First-principles data

DFT (PBEsol) predicts that Au2InAlS2Se2 (C2) (-3% biaxial strain in the (010) plane) (remark: without LO-TO splitting) has a highest-frequency Γ mode without LO–TO splitting of 457 1/cm.
SevenNet-0 (machine-learned potential) gives CsLuS₂O₈ (P-3m1, trigonal) (remark: without LO-TO splitting) a highest-frequency Γ mode without LO–TO splitting of 1205 1/cm.